r²SCAN+rVV10 run on francium hydride (FrH2) (C2/m) finished: energy above the convex hull = 19 meV/atom, ρ = 4.77 g/cm3, formation energy with SOC = -0.136 eV atom⁻¹
r²SCAN+rVV10 run on H3O4SF (Pnma) finished: ⟨q_Bader⟩(H) = 0.69 e, ⟨q_Bader⟩(S) = 4.08 e, ⟨q_Bader⟩(O) = -1.36 e, ⟨q_Bader⟩(F) = -0.73 e
r²SCAN run on La2O4 (C2/m) finished: bulk modulus divided by modulus of rigidity = 2.49, P-wave velocity VP = 5.59 km/s, transverse elastic wave velocity vt = 2.86 km/s, mean sound velocity vm = 3.20 km/s, Debye characteristic temperature = 385 K, amorphous limit of the lattice thermal conductivity = 1.0 W m⁻¹ K⁻¹
r²SCAN+U run on cesium neptunium fluoride (Cs2NpF8) (I4/mmm) finished: average Bader volume of Cs = 35.8 Å^3, average Bader volume of Np = 13.2 Å^3, average Bader volume of F = 15.6 Å^3
r²SCAN run on Pt9ZnSb2 (P4/mmm) finished: bare plasma frequency ωpl = 2.34 eV, root mean square (RMS) electron velocity on the Fermi surface = 2.96 ×10⁵ m/s, ρ0 × λ = 28.8 ×10⁻¹⁶ Ω m², lowest plasma frequency ωp = 2.02 eV, plasma frequency along the direction where it is highest = 2.48 eV, ρλ along the most favorable axis = 26.1 ×10⁻¹⁶ Ω m²
r²SCAN+rVV10 run on MnTeI (Pmmn) finished: resistivity–mean free path product along the worst axis = 33.0 ×10⁻¹⁶ Ω m², transport spin polarization Pt = 100 %
r²SCAN run on ordered Sc3In0.5Al0.5 (P4/mmm) finished: minimum Sc–Al interatomic distance = 3.14 Å, NN Sc–Sc separation = 3.14 Å, minimum Sc–In interatomic distance = 3.17 Å
r²SCAN+U shifted to the HSE06 gap run on Rb2UCl5 (Pnma) finished: refractive index along the a axis at 589 nm = 1.74, refractive index for 589 nm light polarised parallel to the b-axis = 1.77, refractive index nc at 589 nm = 1.75
r²SCAN+rVV10 run on K2NaAlAs2 (Ibam) finished: G-modulus = 16.8 GPa, Young's modulus of elasticity = 41.8 GPa, Poisson's ratio ν = 0.24, ρ = 2.89 g/cm3, bulk modulus = 26.8 GPa, elastic anisotropy (universal index) = 0.53 [experiment: density = 2.85 g/cm³ (orthorhombic, X-ray density)]
r²SCAN run on cesium protactinium iridium oxide (CsPaIrO6) (Imma) finished: magnetic moment per atom = 0.00 μ_B/atom
r²SCAN run on intermetallic IrIn3 (P42/mnm) finished: Ir 5d contribution to N(EF) in states per eV per Ir atom = 0.22, In 5s contribution to N(EF) in states per eV per In atom = 0.027, In 5p contribution to N(EF) in states per eV per In atom = 0.14
r²SCAN run on palladium indium antimonide (Pd6In2Sb) (P-62m) finished: atomic volume = 17.1 Å3/atom
r²SCAN+rVV10 run on rubidium protactinium uranium sulfide (Rb2PaUS6) (Fm-3m) finished: average Bader volume of Rb = 28.1 Å^3, average Bader volume of Pa = 18.5 Å^3, average Bader volume of U = 18.2 Å^3, average Bader volume of S = 31.7 Å^3
HSE06 run on lanthanum gold gallium silicide (LaAu2GaSi) (P4/nmm) finished: theoretical VBM–CBM gap = 0.00 eV
r²SCAN run on intermetallic ZrCuAl (P-62m) finished: imaginary part of the interband dielectric function at 3 eV = 13, imaginary part of the interband dielectric function at 5 eV = 12
r²SCAN run on chromium rhodium arsenide (CrRh3As4) (Pm) finished: elastic stiffness constant C46 = -3.4 GPa
r²SCAN run on Ga2GeS (I-42d) finished: band center ε_4p − E_VBM of occupied Ge states = -2.30 eV, occupation n_3p per S atom = 4.5, band center ε_3p − E_VBM of occupied S states = -4.09 eV
HSE06 run on ordered Mg0.5Hg0.5SiP2 (I-4) finished: theoretical minimum direct band gap = 2.21 eV, theoretical Eg (with SOC) = 2.19 eV, theoretical minimum direct band gap with spin-orbit coupling = 2.20 eV
r²SCAN shifted to the HSE06 gap run on Li2GaAlSi2O8·2H2O (P21) finished: lowest photon energy with direct absorption coefficient α_dir ≥ 1 μm⁻¹ = 7.36 eV, theoretical absorption threshold measured from the band-gap energy = 0.96 eV, lowest photon energy with direct absorption coefficient α_dir ≥ 10 μm⁻¹ = 7.74 eV, direct-transition absorption coefficient α(589 nm) = 0.00 per μm, ideal PCE at 0.5 μm absorber thickness (direct transitions only) = 0.0 %
r²SCAN run on intermetallic Hf2V3W (R-3m) finished: atomic volume = 16.7 Å3/atom
r²SCAN+rVV10 run on LaSeF (Pnma) finished: G-modulus = 17.3 GPa, Young's modulus of elasticity = 47.7 GPa, Poisson's ratio ν = 0.37, ρ = 5.22 g/cm3, bulk modulus = 62.0 GPa, elastic anisotropy (universal index) = 2.2
r²SCAN run on intermetallic Zr3NbZn2 (P4/mmm) finished: absorption cross section per unit volume of a small sphere in water from 400 to 700 nm = 13 μm²/μm³, absorption cross section per unit volume of a small sphere in water from 700 to 1350 nm = 5.4 μm²/μm³
r²SCAN run on Y6PdAl2 (P42/mnm) finished: mean ε2 over 800–2500 nm (interband only, no Drude term) = 39
r²SCAN run on Al2SnO7B2 (R32) finished: atomic volume = 13.9 Å3/atom